First-principles data

monoclinic ZrHfNi2S6 (space group P2/m, monoclinic) by r²SCAN+rVV10 → formation energy per atom -1.23 eV per atom
orthorhombic BiCuK2 (space group Cmcm, orthorhombic) by r²SCAN+rVV10 → formation energy per atom -0.29 eV per atom